Computed values

Formula, Space group, Functional, Result
Ti3Nb3Au2, R32, DFT-r2SCAN, 3d-projected electron count per Ti site in the occupied bands 2.9; occupied Ti 3d band centre relative to EF -1.48 eV; 4d-projected electron count per Nb site in the occupied bands 4.4; occupied Nb 4d band centre relative to EF -1.81 eV; 5d-projected electron count per Au site in the occupied bands 9.4; occupied Au 5d band centre relative to EF -5.64 eV
Sr2Ru2As2N, C2/m, DFT-r2SCAN, 2p-projected electron count per N site in the occupied bands 4.1; occupied N 2p band centre relative to EF -5.29 eV